Simulation summary

compound & symmetry & case & functional & result \\
\hline
PtNi4Al5 & #83 & ε_biax = -3% in the (001) plane, all other strains zero & r2SCAN & density of electronic states g(E) within roughly 0.2 eV on either side of the Fermi level 0.372 states/eV per atom; mean in-plane stress σ_∥ (positive = tensile) -13.53 GPa \\
PbSn2Zn2Te5 & I4mm & - & PBEsol & density of electronic states g(E) within roughly 0.2 eV on either side of the Fermi level 0.242 states/eV per atom \\
Ti2GaC & R3m & - & r2SCAN+SOC & density of electronic states g(E) within roughly 0.2 eV on either side of the Fermi level 0.293 states/eV per atom; average Fermi velocity 4.759 10⁵ m/s \\
Mn8Ge & #139 & under biaxial strain of +0.8% in the (001) plane & MS-PBEl & density of electronic states g(E) within roughly 0.2 eV on either side of the Fermi level 1.020 states/eV per atom \\